Calculated properties

La2BaSe3 (space group P-3m1); PBEsol; elastic constant C33 90.88 GPa; elastic constant C44 51.53 GPa; directionally averaged bare plasma frequency 3.281 eV; intraband plasma frequency ωp (E ∥ ab) 3.533 eV; ħω_p,c 2.709 eV; direction-averaged resistivity scaling figure of merit (ρ0λ) 25.02 10⁻¹⁶ Ω m²
ordered Hf0.5Ti0.5IrAuGa (space group P-4m2); PBEsol; elastic constant C33 236.9 GPa; elastic constant C44 41.03 GPa; Hill-averaged Poisson ratio 0.409; speed of sound (longitudinal, polycrystalline) 3.909 km s⁻¹; aggregate shear-wave velocity VS 1.534 km s⁻¹; ΘD (elastic) 206.8 K